DFT results

HISS run on an O vacancy near the interface of amorphous HfO2 on monolayer WSe2, 5.0 Å into the amorphous HfO2 from interface 2, at a site bonded to 3 Hf (remark: one site in one model; shallow levels aren't counted; the defect moves or rebonds away from this site; a lower structure may be missing) finished: q (stable for all EF in the 1L-WSe2 gap) = 2 e
r2SCAN on HSE06 geometries run on wurtzite ZnO (P63mc), vacancy of O next to a vacancy of Zn, charge +2, spin 1, about Cs symmetry, nucleus: O with 4 Zn at 1.95 to 1.98 Å, 3.04 Å from the atom with the most spin, mean of 2 alike, the lower in isotropic coupling's size of 2 such (remark: in a test radical the isotropic part was over 25% off the all-electron value) finished: ¹⁷O Fermi contact term = -2.02 MHz, anisotropic ¹⁷O hyperfine coupling constant b (A∥ = a + 2b) = -3.32 MHz
PBEsol run on NiSi (MnP-type) (110) twin GB with C interstitials, solute coverage 1.47 atoms/nm² (remark: not checked against measurements) finished: energy of segregation from the same kind of site in bulk NiSi to the most stable site (negative if bound) = -0.73 eV
HSE06 run on beta-Si3N4 (P63/m), Au on Si's site, charge +1, spin 1, about C1 symmetry, nucleus: N with 2 Si at 1.69 to 1.70 Å and 1 Au at 2.14 Å, 3.14 Å from the atom with the most spin finished: isotropic hyperfine parameter A_iso of ¹⁴N = 21.8 MHz, ¹⁴N anisotropic hyperfine constant b (A∥ = a + 2b) = 9.82 MHz, ¹⁴N quadrupole coupling constant e²qQ/h = 4.00 MHz, EFG asymmetry (Vxx − Vyy)/Vzz = 0.84, net unpaired spin inside the atomic Voronoi polyhedron = 0.422 electrons, integrated s spin density inside the atomic PAW sphere = 0.020 electrons
r2SCAN run on a-InGaZnO4 at a low density of 5.53 g/cm³, Ga atom (neighbours O at 1.85, 1.89, 1.92 and 2.04 Å; H at 1.68 Å; nearest metal In at 2.98 Å; 1.68 Å from the defect) at an O vacancy holding one H (charge +1; as H on metal; the missing O was bonded to 3 In and 1 Ga; nearest metals Ga at 1.9 Å, In at 2.3 Å, In at 2.4 Å, In at 2.5 Å and In at 3.0 Å) (remark: such values missed their lab check; a learned potential made the glass; the sign means little, as η is near 1) finished: gallium-71 quadrupolar coupling C_Q = -11.6 MHz, electric-field-gradient (EFG) asymmetry η = 0.96
HSE06 (partly with r2SCAN force constants) + T-matrix and Boltzmann transport run on wurtzite BeO, oxygen monovacancy (V_O), charge state 0, orientational average (remark: the same calculation in r2SCAN missed its lab check; a lower structure may have been missed; this charge state may not be the stable one) finished: lattice contribution to the thermal conductivity at 300 K with 1 × 10¹⁷ defects per cm³ = 382 W/(m K), κL at 300 K with 1 × 10¹⁸ defects/cm³ = 380 W/(m K), κL at 300 K with 1 × 10¹⁹ defects/cm³ = 358 W/(m K), lattice contribution to the thermal conductivity at 300 K with 1 × 10²⁰ defects per cm³ = 246 W/(m K), κL at 300 K with 1 × 10²¹ defects/cm³ = 105 W/(m K)
ωB97M-V//r2SCAN+rVV10 run on amorphous HfO2 with 6.7 OH per nm², tetrakis(tert-butoxo)hafnium adsorbed on a full inhibitor layer of aniline (bound by aniline + OH* → C6H6N* + H2O; 4.2 per nm²), 1.19 nm² cell (remark: not checked against measurements; crowded by its periodic images; one patch of a glass that a learned potential made) finished: molecular adsorption energy, E(surface + molecule) − E(surface) − E(molecule) = -1.20 eV
RPBE on r2SCAN+rVV10 geometries run on single Pb atom on freestanding pristine monolayer GaS (remark: not checked against measurements; assumes that the spin changes freely) finished: cross-layer diffusion barrier starting at the landing site = 3.14 eV